Q: What does rev-vdW-DF2 give for the elementary step (CH3)3CNH2* → (CH3)3CNH* + H* on F-covered Mo(110) with 10.7 preadsorbed F atoms per nm² (surface cell area 1.12 nm²) (remark: this method missed its lab check on clean surfaces' barriers; the layer has a lower arrangement that the search missed; the layer rearranges into a higher form than its reference, and a lower one may exist; any barrier to entering the layer is left out)?
A: The energy of the activated complex relative to the reactant in the gas phase is -0.49 eV.

Task: estimate the RPBE//rev-vdW-DF2 result for the reaction CH3OH* → CH2OH* + H* on Ru(0001) precovered with 1.3 dmpd per nm² (1.59 nm² cell, dmpd: 2,4-dimethylpentadienyl) (remark: any barrier to entering the layer is left out).
Answer: energy of the activated complex relative to the reactant in the gas phase 0.92 eV